First-principles data

[vdW-DF-cx] ScBiS3 in R3m: formation energy = -1.16 eV/atom
[DFT-HSE06] chalcopyrite ZnSiAs2 in I-42d: calculated least direct gap = 1.75 eV [measured: smallest direct gap 2.12 eV (300 K, reflectance spectra)]
[DFT-r2SCAN] ordered In0.5Al0.5P in I212121: bulk modulus = 79 GPa
[the Boltzmann equation for a metal (r2SCAN, scaled by Ziman's formula, with PBEsol's spin-orbit correction)] Li8Sb in P-3m1: phonon-limited resistivity at 77 K by Ziman's formula = 3.50 μΩ cm
[PBE0] YZrTaO6 in P312: formation energy = -3.41 eV/atom
[Boltzmann equation in PET-MAD, on a structure that the potential relaxed and DFT didn't] ReWCaKO8 in P2/c, temperature: 300: share of the lattice thermal conductivity that is tunnelling between modes at 300 K by the Boltzmann equation in a learned potential = 31.29 %, share of the heat-carrying phonons' scattering that is by four-phonon collisions at 300 K by the Boltzmann equation in a learned potential = 18.1 %, free path beyond which half of the heat is carried at 300 K by the Boltzmann equation in a learned potential = 4.6 nm, lattice thermal conductivity along a at 300 K by the Boltzmann equation in a learned potential = 1.29 W/(m K), lattice thermal conductivity along b at 300 K by the Boltzmann equation in a learned potential = 0.66 W/(m K), lattice thermal conductivity along c at 300 K by the Boltzmann equation in a learned potential = 1.25 W/(m K)
[Boltzmann equation in PET-MAD, on a structure that the potential relaxed and DFT didn't] RaSe in Fm-3m, temperature: 300: share of the lattice thermal conductivity that is tunnelling between modes at 300 K by the Boltzmann equation in a learned potential = 4.64 %, share of the heat-carrying phonons' scattering that is by four-phonon collisions at 300 K by the Boltzmann equation in a learned potential = 18.1 %, free path beyond which half of the heat is carried at 300 K by the Boltzmann equation in a learned potential = 9.5 nm, lattice thermal conductivity along a at 300 K by the Boltzmann equation in a learned potential = 1.37 W/(m K), lattice thermal conductivity along b at 300 K by the Boltzmann equation in a learned potential = 1.37 W/(m K), lattice thermal conductivity along c at 300 K by the Boltzmann equation in a learned potential = 1.37 W/(m K)
[DFT-r2SCAN] Zr3TaN4 in Pm-3m, (310) surface: surface energy = 1.94 J/m2
[DFT-HSE06] AlLiGeSi6As2 in P3m1: calculated band gap = 0.24 eV
[DFT-r2SCAN] ZnVO3 in Cc: bulk modulus = 163 GPa
[revTPSS] Os2ReZr6 in Cmcm: density = 10.87 g/cm³, states at Fermi level = 0.77 per eV per atom
[r2SCANh] Ag7HgZrNb7O24 in R3: calculated band gap with spin-orbit coupling = 3.04 eV, density = 7.02 g/cm³, energy above competing phases = 25 meV/atom
[DFT-r2SCAN] AlScY2N in P4/mmm: magnetic moment = 0.00 μB/atom
[DFT-r2SCAN] Ta2Zr2O9 in P2/m: magnetic moment = 0.00 μB/atom
[DFT-r2SCAN] In3ZnN4(110) in P-43m: surface energy = 1.40 J/m2
[DFT-r2SCAN] Ga7Fe16Sc6 in Fm-3m: bulk modulus = 118 GPa